Task: estimate the DFT-PBEsol result for Ge₅Te₆ [R-3m].
Answer: shear modulus 10 GPa and Young's modulus 28 GPa

Task: estimate the DFT-r2SCAN result for FeCo4 [I4/m].
Answer: shear modulus 109 GPa and Young's modulus 278 GPa

Q: What does DFT-r2SCAN give for Ba2Ru7O18 [P-1]?
A: The shear modulus is 71 GPa and the Young's modulus is 180 GPa.

Task: estimate the DFT-r2SCAN result for Ba₂PdIn₃ [Cm].
Answer: shear modulus 14 GPa and Young's modulus 37 GPa

Q: What does r2SCAN+rVV10 give for LiIn₃Sb₂Te₂ [P-4m2]?
A: The shear modulus is 16 GPa and the Young's modulus is 42 GPa.

Task: estimate the r2SCAN+rVV10 result for Ba₅Bi₃O [I4/mcm].
Answer: shear modulus 20 GPa and Young's modulus 49 GPa

Task: estimate the r2SCAN+rVV10 result for Li₂MgSiSe₄ [I-42m].
Answer: shear modulus 17 GPa and Young's modulus 45 GPa

Q: What does DFT-r2SCAN give for RbNbO(P₂O₇) [P2₁/c]?
A: The shear modulus is 21 GPa and the Young's modulus is 52 GPa.

Q: What does DFT-r2SCAN give for Al₄GeO₇ [Pmn2₁]?
A: The shear modulus is 34 GPa and the Young's modulus is 85 GPa.

Q: What does r2SCAN+rVV10 give for Hf₂AlN MAX phase?
A: The shear modulus is 122 GPa and the Young's modulus is 295 GPa.

Q: What does DFT-r2SCAN give for Zr₂TaC₂ [P-3m1]?
A: The shear modulus is 49 GPa and the Young's modulus is 134 GPa.

Task: estimate the DFT-r2SCAN result for CrAlB [Cmcm].
Answer: shear modulus 160 GPa and Young's modulus 380 GPa

Q: What does r2SCAN+rVV10 give for NdNi₂Si₂ [I4/mmm]?
A: The shear modulus is 77 GPa and the Young's modulus is 196 GPa.

Q: What does DFT-r2SCAN give for Cu₃In₂ [P-3m1]?
A: The shear modulus is 32 GPa and the Young's modulus is 88 GPa.

Q: What does DFT-r2SCAN give for Y2SbTe [P4/mmm]?
A: The shear modulus is 39 GPa and the Young's modulus is 97 GPa.

Q: What does DFT-r2SCAN give for Sc₄ZnIn₃ [P4/mmm]?
A: The shear modulus is 37 GPa and the Young's modulus is 96 GPa.

Task: estimate the DFT-r2SCAN result for Fe₃Ni₄H [I4mm].
Answer: shear modulus 87 GPa and Young's modulus 227 GPa

Task: estimate the r2SCAN+rVV10 result for Rb₂Tl₄O₇ [P-31m].
Answer: shear modulus 27 GPa and Young's modulus 72 GPa

Q: What does DFT-r2SCAN give for Fe₃InSi₂ [P6/mmm]?
A: The shear modulus is 84 GPa and the Young's modulus is 210 GPa.

Task: estimate the DFT-r2SCAN result for Ba₂SrSeO₆ [Fm-3m].
Answer: shear modulus 60 GPa and Young's modulus 154 GPa

Task: estimate the DFT-r2SCAN result for K₂Ta₁₅O₃₂ [P-1].
Answer: shear modulus 71 GPa and Young's modulus 179 GPa

Task: estimate the DFT-r2SCAN result for Zr₃CN₂ [P-3m1].
Answer: shear modulus 171 GPa and Young's modulus 418 GPa

Q: What does DFT-r2SCAN give for Ga₂SnO₄ [Ama2]?
A: The shear modulus is 24 GPa and the Young's modulus is 64 GPa.

Q: What does DFT-r2SCAN give for CrMnB₂ [Amm2]?
A: The shear modulus is 214 GPa and the Young's modulus is 503 GPa.

Task: estimate the DFT-r2SCAN result for Fe₂Co₅Si [Pbam].
Answer: shear modulus 88 GPa and Young's modulus 230 GPa

Task: estimate the DFT-r2SCAN result for AuCu3-type ScIn₃.
Answer: shear modulus 24 GPa and Young's modulus 65 GPa

Task: estimate the r2SCAN+U result for BiCu₇O₁₂ [Im-3].
Answer: shear modulus 95 GPa and Young's modulus 245 GPa

Q: What does DFT-r2SCAN give for ScPt₆Sn [Fm-3m]?
A: The shear modulus is 81 GPa and the Young's modulus is 215 GPa.

Q: What does DFT-r2SCAN give for LaIrO₅ [P-1]?
A: The shear modulus is 31 GPa and the Young's modulus is 81 GPa.

Task: estimate the DFT-r2SCAN result for Mg₂MnGa₃ [Cmcm].
Answer: shear modulus 41 GPa and Young's modulus 102 GPa

Q: What does DFT-r2SCAN give for NbWNi₆ [Pmm2]?
A: The shear modulus is 96 GPa and the Young's modulus is 255 GPa.

Task: estimate the r2SCAN+rVV10 result for Mg₃SbN [Pm-3m].
Answer: shear modulus 70 GPa and Young's modulus 166 GPa